DFT results

Calculations on MoMnAs$_2$ (space group Pmn2$_1$) (++−− spin pattern) with DFT (PBEsol) yield a highest spin moment of any atom of 2.329 μ_B, an energy relative to the ferromagnetically initialized state of 176.2 meV per Mn atom and a density of electronic states g(E) within roughly 0.4 eV on either side of the Fermi level of 0.766 states/eV per atom.
With DFT (PBEsol), we obtain for BiCaBaBr (space group R$\bar{3}$m) (-4.5% strain applied along the [1$\bar{1}$00] axis) a volume of 37.7 A^3/atom.
Calculations on AuIr$_2$CoY$_2$ (space group C2/m) with MACE-MPA-0 (machine-learned potential) (remark: without LO-TO splitting) yield a maximum zone-center phonon frequency (no LO-TO splitting) of 208 1/cm.
Calculations on C$_6$H$_6$Ga$_2$F$_2$O$_4$ (space group P$\bar{1}$) with rVV10 yield a volume of 10.7 A^3/atom.
With EAM (force field), we obtain for Al$_5$Co (space group P4/mmm) a G$_{VRH}$ of 33.73 GPa, an isotropic Young's modulus in the Voigt–Reuss–Hill (VRH) scheme of 88.98 GPa, a second-order elastic constant C$_{11}$ of 142.5 GPa, a second-order elastic constant C$_{12}$ of 55.46 GPa, a second-order elastic constant C$_{13}$ of 64.97 GPa and a second-order elastic constant C$_{33}$ of 94.04 GPa.
Calculations on BiPd$_{12}$Mn$_2$Sb (space group I4/mmm) (ferromagnetic) with revTPSS yield a density of electronic states g(E) within roughly 0.4 eV on either side of the Fermi level of 0.671 states/eV per atom, a degree of spin polarisation around E$_F$ of 6.43 % and a highest spin moment of any atom of 3.979 μ_B.
Calculations on MgCN$_2$ (magnesium carbodiimide) (space group R$\bar{3}$m) (-3% uniaxial deformation along [0001], cell otherwise fixed) with evGW0@r2SCAN yield a calculated direct band gap of 6.869 eV.
With vdW-DF-cx, we obtain for CsCl-type AlIr (at a pressure of 4 GPa) a density of electronic states g(E) within roughly 0.2 eV on either side of the Fermi level of 0.310 states/eV per atom and an average band velocity magnitude at E$_F$ of 4.172 10⁵ m/s.